Calculated properties

ordered In0.5Ga0.5As0.25Sb0.25P0.5 (Pm), at 0.5 GPa / r2SCAN+SOC / volume 25.4 Å³ per atom
Sb3GaS4Te2 (Cm) / rVV10 / volume 27.5 Å³ per atom
CaAl2C2 (P-3m1), at 8 GPa / DFT (LDA) / volume 11.8 Å³ per atom
Na2LiWO3F3 (R3) / r2SCAN+D3(BJ) / volume 12.1 Å³ per atom
ordered Cd0.4Zn0.6S0.6Se0.4 (Imm2), ε_biax = +2% in the (010) plane / Stillinger-Weber (force field) / volume 23.5 Å³ per atom
Al3GaSe2S2 (Pm) / SCAN+rVV10 / volume 23.4 Å³ per atom
SrYZn (I4/mmm) / hybrid DFT (HSE06) / volume 33.2 Å³ per atom
YAgO2 (P6_3/mmc), at 8 GPa / DFT (PBEsol) / volume 15.2 Å³ per atom